{"compound": "CuAlF6", "space_group": "R-3", "method": "HSE06", "remark": "doubtful", "hole mass (harmonic mean over directions) [m_e]": 7.772}
{"compound": "AgInSTe", "space_group": "I2_12_12_1", "method": "r²SCAN", "hole mass (harmonic mean over directions) [m_e]": 0.242, "highest zone-centre vibration of the computed cell [cm⁻¹]": 289.8}
{"compound": "Ag2ZnSiS2Se2", "space_group": "Fmm2", "method": "r2SCAN+rVV10", "hole mass (harmonic mean over directions) [m_e]": 0.713}
{"compound": "KNbTe2", "space_group": "P-6m2", "method": "SCAN", "remark": "doubtful", "hole mass (harmonic mean over directions) [m_e]": 0.824}
{"compound": "Mg2Zn3STe4", "space_group": "R3m", "method": "r2SCAN+D3(BJ)-ATM", "hole mass (harmonic mean over directions) [m_e]": 0.321}
{"compound": "Li2HgSnSSe3", "space_group": "Cm", "method": "v2-sregTM", "hole mass (harmonic mean over directions) [m_e]": 0.435}
{"compound": "CdGaAlSTe3", "space_group": "P1", "method": "PBEsol", "hole mass (harmonic mean over directions) [m_e]": 0.531, "shear modulus (Hill average) [GPa]": 17.71, "Young's modulus (Hill average) [GPa]": 44.78, "highest zone-centre vibration of the computed cell [cm⁻¹]": 400.0, "Poisson's ratio (Hill average)": 0.264, "longitudinal speed of sound in a polycrystal [km/s]": 3.308}
{"compound": "ScGa4AlSb6", "space_group": "P3m1", "method": "r2SCAN+rVV10+SOC", "hole mass (harmonic mean over directions) [m_e]": 0.135}
{"compound": "CsTlIn2Br4", "space_group": "P2/m", "method": "MS2", "remark": "doubtful", "hole mass (harmonic mean over directions) [m_e]": 1.360}
{"compound": "Sc2InAl2N5", "space_group": "R-3m", "method": "SCAN", "hole mass (harmonic mean over directions) [m_e]": 0.624}
{"compound": "MgPb2S2Se", "space_group": "Immm", "method": "r²SCAN", "hole mass (harmonic mean over directions) [m_e]": 0.255}
{"compound": "Zr2PtS2Se4", "space_group": "P3m1", "method": "r2SCAN+rVV10", "hole mass (harmonic mean over directions) [m_e]": 0.286, "shear modulus (Hill average) [GPa]": 27.62, "Young's modulus (Hill average) [GPa]": 67.22, "elastic constant C11 [GPa]": 142.2, "elastic constant C12 [GPa]": 32.92}
{"compound": "CaMg3P2N6", "space_group": "P1", "method": "HLE17", "hole mass (harmonic mean over directions) [m_e]": 1.478}
{"compound": "Hg2Mg3S2Te3", "space_group": "Imm2", "method": "PBEsol", "hole mass (harmonic mean over directions) [m_e]": 0.209, "shear modulus (Hill average) [GPa]": 13.84, "Young's modulus (Hill average) [GPa]": 37.60, "Poisson's ratio (Hill average)": 0.359, "longitudinal speed of sound in a polycrystal [km/s]": 3.462}
{"compound": "Al3NP2", "space_group": "P-4m2", "method": "LDA", "remark": "doubtful", "hole mass (harmonic mean over directions) [m_e]": 0.342}
{"compound": "CdIn2SiP4", "space_group": "I-42m", "method": "r2SCAN+rVV10", "hole mass (harmonic mean over directions) [m_e]": 0.355}
{"compound": "BeAg2Br4", "space_group": "I-42m", "method": "rSCAN", "hole mass (harmonic mean over directions) [m_e]": 0.985}
{"compound": "BaSr2Pb3Se4S2", "space_group": "C2", "method": "PBEsol", "hole mass (harmonic mean over directions) [m_e]": 0.331, "shear modulus (Hill average) [GPa]": 27.05, "Young's modulus (Hill average) [GPa]": 68.74, "highest zone-centre vibration of the computed cell [cm⁻¹]": 204.2, "energy of mixing from BaSr2Pb3S6 and BaSr2Pb3Se6 in the C2/m structure [meV/atom]": 6.918, "Poisson's ratio (Hill average)": 0.271}
{"compound": "ScInAl2N4", "space_group": "R-3m", "method": "SCAN", "hole mass (harmonic mean over directions) [m_e]": 0.691}
{"compound": "Ba3Br2Cl4", "space_group": "Amm2", "method": "PBEsol", "remark": "doubtful", "hole mass (harmonic mean over directions) [m_e]": 1.093}
{"compound": "HfTi2PtS8", "space_group": "C2/m", "method": "r²SCAN", "hole mass (harmonic mean over directions) [m_e]": 0.586, "shear modulus (Hill average) [GPa]": 29.93, "Young's modulus (Hill average) [GPa]": 74.72, "Poisson's ratio (Hill average)": 0.248, "longitudinal speed of sound in a polycrystal [km/s]": 4.274}
{"compound": "BeZn3SeTe2S", "space_group": "Pmm2", "method": "HSE06", "hole mass (harmonic mean over directions) [m_e]": 0.298, "shear modulus (Hill average) [GPa]": 31.61, "Young's modulus (Hill average) [GPa]": 80.60, "highest zone-centre vibration of the computed cell [cm⁻¹]": 485.1, "energy of mixing from BeZn3SeTe3 and BeZn3SeS3 in the Pmm2 structure [meV/atom]": 32.76, "Poisson's ratio (Hill average)": 0.275}
{"compound": "CdPbC4N4S4", "space_group": "C2", "method": "PBEsol", "remark": "doubtful", "hole mass (harmonic mean over directions) [m_e]": 2.827}
{"compound": "MgCd2HgTe4", "space_group": "Pm", "method": "PBEsol", "hole mass (harmonic mean over directions) [m_e]": 0.143, "shear modulus (Hill average) [GPa]": 13.37, "Young's modulus (Hill average) [GPa]": 36.09, "Poisson's ratio (Hill average)": 0.350, "longitudinal speed of sound in a polycrystal [km/s]": 3.143}